Calculations on the reaction SiH3Cl* → SiH3* + Cl* on Ni-terminated δ-Ni2Si(100) (axes b < a < c) precovered with 5.7 Cl per nm² (lateral cell area: 1.05 nm²) with rev-vdW-DF2 (remark: this method missed its lab check on clean surfaces' barriers; the barrier may be too high, as the path starts above the reactants' lowest state) yield a reverse activation barrier from the separately adsorbed products of 0.44 eV, an Ea,app (from the gas-phase reactant) of -1.06 eV and a ΔEa,app (covered − clean), with gas-phase reference states of 0.18 eV. Calculations on an ordered monolayer of C6H6O (R-OH → RO* + ½ H2, R = phenyl) on bare Ta(110) (4.35 molecules per nm², 2 per cell) with r2SCAN+rVV10 on rev-vdW-DF2 geometries (remark: not checked against measurements) yield a substrate workfunction (WF) before SAM deposition of 4.99 eV. With r2SCAN, we obtain for the B_Ga-Ca_Ga complex in wurtzite GaN (charge -1, Cs symmetry, local vibrational mode: the 5th highest of 8 found about its light atoms, mostly of atoms other than the defect's B, in a phonon gap) (remark: the structure may be metastable in r2SCAN) a fraction of the mode's kinetic energy on one N atom 1.46 Å from the defect B atom of 0.48, a kinetic energy distribution (KED) fraction for the more strongly contributing of 2 N atoms located 1.56 Å from the defect B of 0.12, a fraction of the mode's kinetic energy on an N atom 1.56 Å from the defect's B (smaller fraction of 2 such atoms) of 0.11, a squared amplitude of the normalized mass-weighted eigenvector on a Ca atom close to the defect of 0.07 and a squared amplitude of the normalized mass-weighted eigenvector on a N atom close to the defect of 0.02. Calculations on an O atom (bonded to 3 In and 1 Ga; 3.96 Å from the defect) at an O vacancy with one H 2.5 Å away (charge -1; as H on metal; the missing O was bonded to 3 In and 1 Zn; the metals nearest to the vacant site are In at 1.6 Å, In at 1.8 Å, Zn at 2.7 Å, In at 2.7 Å and In at 3.3 Å) in amorphous mixed oxide of indium, gallium and zinc in the atomic proportions 5:1:3 with r2SCAN (remark: such values missed their lab check; a learned potential made the glass; metals trap two of the electrons, and in HSE06 such forms are almost never as stable as charge +1) yield an electric quadrupole coupling constant C_Q of the O-17 nucleus of -2.83 MHz and an asymmetry parameter η of the electric field gradient tensor of 0.87.